First-principles data

formula	space group	system	method	remark	energy change of the overall reaction per etched atom [eV]
periodic bulk crystal of CdF<sub>2</sub>	Fm-3m	etch reaction CdF2(s) + 2 Hacac(g) → Cd(acac)2(g) + 2 HF(g)	ωB97M-V//r2SCAN+rVV10	only r2SCAN+rVV10 has a lab check's verdict	2.26